{"compound": "adsorbed SnCl4 on an unsupported MoS2 monolayer", "system": "undissociated, 0.72 molecules/nm²", "method": "r2SCAN+rVV10", "shortest nonbonded distance from adsorbate Cl to surface S [Å]": 3.58, "largest change in Sn-Cl bond length on adsorption [Å]": 0.002}